DFT results

Within PBEsol, Y2BiO2 in I4/mmm, #139 is found to have a D(E) averaged from about 0.4 eV below to about 0.4 eV above E_F of 0.122 states/eV per atom.
Within TM, neutral H at an interstitial site in ordered Ba0.5Sr0.5Al2O4 in Imm2, #44 (vs. pure elements, 28 atoms/cell) (remark: doubtful: it includes the strain energy of another functional's geometry) is found to have an E_form of 2.8 eV.
Within PBEsol, a neutral Sn vacancy in La3SnSb2 in Immm (30-atom cell, from the pure elements) is found to have an E_form of 1.3 eV.
Within N12, O at the F position in Ag8SF6 in R-3, #148 (substituted fraction x = 1/12) (remark: doubtful: it includes the strain energy of another functional's geometry) is found to have an energy of substitution of 2.6 eV.
Within SevenNet-0 (machine-learned potential), the (100) surface plane of Sr2CeO4 in Pbam, #55 (15.2 Å thin film) is found to have a surface energy γ of 1.0 J/m^2.
The (010) surface plane of MgNi5 in Cmmm, #65 (10.7 Å thin film) was studied in PBEsol, where its D(E) averaged from about 0.2 eV below to about 0.2 eV above E_F equals 1.380 states/eV per atom, its spin polarization ratio near the Fermi energy equals -69.44 % and its maximum local spin moment equals 0.576 Bohr magnetons.
Within r2SCAN, the (10-10) surface of Rb2LiCrBr6 in P-3m1 (12.6 Å film) is found to have an ionisation energy of 6.0 eV.
MgRu6As4 in P-6m2, #187 was studied in r2SCAN, where its lattice constant a equals 7.215 Å and its cell length c equals 3.661 Å.